Simulation summary

Calculations on the band of the antisymmetric Si-C stretch of CH3 bonded to Si (mixed with the rock of CH3 bonded to Si; skeletal bend at Si bonded to two C, N and O; one mode per cell) at the reacting site after the step O-H* + SiMe2(NMe2)2 → O-SiMe2(NMe2)* + HNMe2 on (101) surface of α-cristobalite SiO2 with 4.9 Q³ silanols/nm² (cell covering 1.6 square nanometres) with r²SCAN+rVV10 (remark: not checked against measurements; the product may have lower forms) yield an out-of-plane IR intensity per cell of 5.6 km/mol.